{"formula": "bilayer of GaSe-type GaInS2 (S-In-Ga-S from the bottom) on GaSe-type GaInS2 (S-Ga-In-S from the bottom) midway between AbbA BccB and AbbA CaaC stacking", "case": "stacking listed bottom to top, anions in uppercase", "xc": "HSE06-D3(BJ) on r2SCAN+rVV10 geometries", "remark": "not checked against measurements; sensitive to the layer spacing, which this method didn't relax", "relative stacking energy (AbbA BccB set to zero) [meV per unit cell]": 21.84}
{"formula": "amorphous gallium-zinc oxide (2:1 Ga:Zn)", "case": "Ga atom (with a share of the trapped electrons; neighbours O at 1.89, 1.91 and 1.94 Å; nearest metal Ga at 2.72 Å; 1.71 Å from the defect) at an O vacancy (charge 0; the missing O was bonded to 2 Ga and 1 Zn; nearest metals Ga at 1.5 Å, Ga at 1.7 Å, Zn at 2.6 Å, Zn at 3.2 Å and Ga at 3.6 Å)", "xc": "r²SCAN", "remark": "such values missed their lab check; a learned potential made the glass; the sign means little, as η is near 1", "⁷¹Ga quadrupole coupling constant (C_Q) [MHz]": 16.9, "quadrupole asymmetry parameter η": 0.82}
{"formula": "monoclinic ScAl7N8", "sg": "Cm", "case": "Ca on the Al site, ordered alloy, Wyckoff position 2a, coordinated by 4 N at an average distance of 1.91 Å", "xc": "r²SCAN", "number of unpaired electrons (q = 0)": 1, "number of unpaired electrons (q = -1)": 0.0}
{"formula": "6-atom nickel nucleus on the clean TiC(100) surface", "case": "non-reacted adsorption configuration", "xc": "RPBE", "remark": "the same calculation in r2SCAN+rVV10 missed its lab check; the program warned about an electronic state", "energy of the heaped or upright form relative to the flat-lying form [eV]": -0.02}
{"formula": "polar orthorhombic (Pca21) HfO2 with Y on 6.25% of the cation sites and compensating vacancies on 1.56% of the O sites", "case": "(001) film at +2% biaxial strain, one quasi-random Hf30Y2O63 cell, uniform polarization reversal with oxygen crossing the cation planes, through Pbcm", "xc": "r2SCAN+rVV10", "remark": "this method missed its lab check; real films switch at far lower fields", "intrinsic coercive field from max. dE/dP along the path, forward switching [MV/cm]": 17.6, "ideal coercive field from the steepest point of the switching energy profile, backward [MV/cm]": 17.1}
{"formula": "alpha-Al2O3", "sg": "R-3c", "case": "As on the O site", "xc": "G₀W₀@r2SCAN + r2SCAN relaxation energies", "remark": "an unsure finite-size correction; the host's gap may be too narrow; not converged with the cell's size; not checked against measurements", "(4+/5+) defect level above the top of the valence band [eV]": 2.85, "(3+/4+) defect level above the top of the valence band [eV]": 3.59}
{"formula": "t-phase HfO2 (space group P42/nmc) with 6.25 cation% Ba and 12.5 cation% Ta", "case": "zero pressure, one Hf26Ta4Ba2O64 SQS", "xc": "r2SCAN+rVV10", "remark": "the tetragonal cell is distorted, and is tetragonal only on average", "V per cation [Å3]": 34.17}
{"formula": "zinc-blende AlP", "sg": "F-43m", "case": "Rh on the Al site", "xc": "DD-RSH-CAM", "remark": "a charge may not be stable", "q_max (stable charge states) [e]": 2}
{"formula": "(100) surface of LiF", "case": "ligand transfer F* + AlCl(CH3)2 → Cl* + AlF(CH3)2, which hands Cl to a top Li atom (originally bonded to 5 F), A = 1.18 nm² per surface cell", "xc": "ωB97M-V//r2SCAN+rVV10", "remark": "r2SCAN+rVV10 missed its lab check on barriers; no saddle was found", "activation energy from the adsorbed state [eV]": 1.42}
{"formula": "amorphous In-Ga oxide (In:Ga = 2:1)", "case": "O atom (bonded to 3 In; 3.11 Å from the defect) at an O vacancy holding one H (charge +1; as H on metal; the missing O was bonded to 2 In and 1 Ga; nearest metals Ga at 1.9 Å, In at 2.1 Å, In at 2.2 Å, In at 3.4 Å and In at 3.6 Å)", "xc": "r²SCAN", "remark": "such values missed their lab check; a learned potential made the glass", "¹⁷O quadrupole coupling constant (C_Q) [MHz]": 3.33, "quadrupole asymmetry parameter η": 0.30}
{"formula": "a-InGaZnO (In:Ga:Zn = 2:3:1)", "case": "Ga atom (bonded to 5 O; 2.76 Å from the defect) at an O vacancy holding two H (charge +2; as one H on metal and a hydroxyl; the missing O was bonded to 1 In and 2 Ga; nearest metals Ga at 1.9 Å, In at 1.9 Å, Ga at 3.1 Å, Ga at 3.2 Å and Ga at 3.6 Å)", "xc": "HSE06 on r2SCAN geometries", "remark": "such values missed their lab check; a learned potential made the glass; includes a lasting rearrangement of the glass", "⁷¹Ga quadrupole coupling constant (C_Q) [MHz]": -18.5}
{"formula": "adsorbed H atom on the Pd(111) surface", "case": "H coverage 10.1 atoms/nm² (6 per cell), most weakly bound adatom at its most stable site, the rest staying adsorbed", "xc": "rev-vdW-DF2", "perpendicular height of hydrogen measured from the outermost atoms of the clean surface [angstrom]": 0.90, "shortest H–Pd distance [angstrom]": 1.81, "distance from H to its nearest H neighbor in the adlayer [angstrom]": 2.76, "Bader charge on H [e]": -0.06}